Simulation summary

Within GAM, the (100) facet of InAsO4 in I4_1/amd, tetragonal (slab thickness = 10.3 Å) is found to have an electron affinity χ of 5.64 eV. Within HLE17, the point defect C_i⁰ in CaCo3B2 in P6/mmm, hexagonal (supercell of 36 atoms) is found to have an electronic density of states near the Fermi level (within about 0.4 eV) of 0.434 states/eV per atom. The (100) surface of Co3Pd in I4/mmm (3.6 Å film) was studied in r2SCAN, where its surface energy equals 2.10 J/m^2. Within r2SCAN+rVV10, the (11-20) facet of LiCrSe2 in R-3m, rhombohedral (slab thickness = 3.7 Å) is found to have a magnetic moment per atom of 0.75 Bohr magnetons per atom. The point defect H_i⁰ in CoPbO6At in P312, trigonal (supercell of 27 atoms) was studied in PBEsol (remark: doubtful: the cell isn't fully relaxed), where its total spin magnetic moment of the cell equals 0.907 Bohr magnetons and its largest local magnetic moment (spin contribution) equals 0.517 Bohr magnetons. Within r2SCAN, RhPt2Cu4Ni in I4/mmm, tetragonal is found to have a calculated density of 13.14 g/cm3, a mean nearest-neighbor separation of 2.604 Å, a lattice parameter a of 5.314 Å, a lattice parameter c of 7.212 Å, a mean separation ⟨d⟩ between copper and its 12 closest neighbors of 2.622 Å and a mean separation ⟨d⟩ between nickel and its 12 closest neighbors of 2.622 Å. Within HSE06, LaYBiTe in R3m is found to have a theoretical bandgap energy of 0.00 eV. The point defect C_i⁰ in Ta2W3C5 in P-6m2, hexagonal (supercell of 40 atoms) was studied in HSE06, where its electronic density of states near the Fermi level (within about 0.4 eV) equals 0.263 states/eV per atom. Within PET-OMat-S (machine-learned potential), the point defect Au_Cu in MgCuIn4 in I4/mcm, tetragonal (on 1 of 4 sublattice sites) is found to have an energy of substitution of -0.85 eV. Sc5GaTe4 in I4/m, tetragonal was studied in r2SCAN, where its electronic density of states near the Fermi level (within about 0.4 eV) equals 0.497 states/eV per atom. The (100) facet of Sc2ZrIn in I4/mmm, tetragonal (slab thickness = 13.1 Å) was studied in HSE06 (remark: doubtful: it includes the strain energy of another functional's geometry), where its surface energy equals 1.44 J/m^2. K substituting for Rb in cubic perovskite RbUO₃ (1 in every 7 substituted) was studied in HSE06, where its theoretical gap between the highest occupied and lowest unoccupied levels equals 3.401 eV, its total spin magnetic moment of the cell equals 7 Bohr magnetons and its largest local magnetic moment (spin contribution) equals 0.878 Bohr magnetons. Within HSE06, S substituting for Te (site 2 of 3) in Cd4SeTe3 in Pc (1 in 12) (remark: doubtful: it includes the strain energy of another functional's geometry) is found to have an energy of substitution of -0.19 eV. The (110) facet of Gd2AgZn in P4/mmm, tetragonal (slab thickness = 7.6 Å) was studied in r2SCAN, where its surface energy equals 1.05 J/m^2. The point defect Ga_i⁰ in ordered Ga0.5Al2.5N2P in P3m1, trigonal (pure-element reservoirs, 36-atom supercell) was studied in vdW-DF3-opt2 (remark: doubtful: it includes the strain energy of another functional's geometry), where its defect formation energy equals 3.50 eV. Zr3Ru2Si4 in C2/m was studied in PET-MAD-S 1.6 (machine-learned potential), where its ΔHf equals -0.90 eV per atom. Within LDA, TiCo7 in Fm-3m, cubic is found to have an electronic density of states near the Fermi level (within about 0.4 eV) of 1.401 states/eV per atom, a spin polarization P close to the Fermi level of -32.40 % and a largest local magnetic moment (spin contribution) of 1.364 Bohr magnetons. The (11-20) facet of Zr2TaC2N in P3m1, trigonal (slab thickness = 4.8 Å) was studied in MS-PBEl, where its electronic density of states near the Fermi level (within about 0.2 eV) equals 0.367 states/eV per atom. The (100) facet of CaIrCoSi2 in I-4m2, tetragonal (slab thickness = 7.9 Å) was studied in optB88-vdW (remark: doubtful: it includes the strain energy of another functional's geometry), where its surface energy equals 1.99 J/m^2. A slab model of the (101) surface of Ra2TeH2 (≈8-Å-thick layer with the outermost H substituted by I, indices in the ordered crystal's lattice basis) was studied in PBEsol, where its theoretical bandgap energy equals 2.17 eV. The (101) facet of CaNi2Cu4 in I4/mmm, tetragonal (slab thickness = 7.6 Å) was studied in vdW-DF-cx (remark: doubtful: it includes the strain energy of another functional's geometry), where its surface energy equals 2.12 J/m^2. Within r2SCAN, Rb2LiIrH6 in P-3m1 is found to have an effective mass of electrons of 1.09 m0. Within PET-MAD-S 1.6 (machine-learned potential), the (101) surface of WNi3Zn2 in P4/mmm (7.7 Å film) is found to have a surface energy of 2.46 J/m^2. Within HSE06, a slab model of the (10-10) surface of Mo2GaC (~8 Å thick, outermost Ga replaced by Al) is found to have a theoretical bandgap energy of 0.00 eV. Sr2SiF8 in C2/m, monoclinic was studied in PBEsol, where its mean atomic volume equals 14.1 Å³/atom. Within PBEsol+D3(BJ), NaBeSb in P4/nmm is found to have a theoretical bandgap energy of 0.57 eV. The (100) facet of BaCuPS4 in I-4, tetragonal (slab thickness = 13.5 Å) was studied in HISS, where its theoretical bandgap energy equals 3.92 eV. Within PBEsol, the point defect V_P⁰ (site 1 of 6) in ordered In0.625Ga0.375P0.75As0.25 in Pm, monoclinic (pure-element reservoirs, 32-atom supercell) is found to have a defect formation energy of 2.02 eV. Within r2SCAN, the point defect Al_Si (11-fold site) in Ni2Si in P-62m, hexagonal (on 1 of 9 sublattice sites) is found to have an electronic density of states near the Fermi level (within about 0.4 eV) of 0.451 states/eV per atom. Within r2SCAN+SOC, the point defect Li_Cu in T′-La2CuO4 (on 1 of 5 sublattice sites) (remark: doubtful: the average over energy may be far from the value at the Fermi level itself, and can even change the other way) is found to have an electronic density of states near the Fermi level (within about 0.4 eV) of 0.228 states/eV per atom. Within LAK, the point defect Au_Al in AlB2 in P6/mmm, hexagonal (12.5% Au doping) is found to have an electronic density of states near the Fermi level (within about 0.4 eV) of 0.141 states/eV per atom. Within SevenNet-0 (machine-learned potential), the (110) facet of CoCu3Al in I4mm, tetragonal (slab thickness = 5.6 Å) is found to have a surface energy of 1.46 J/m^2.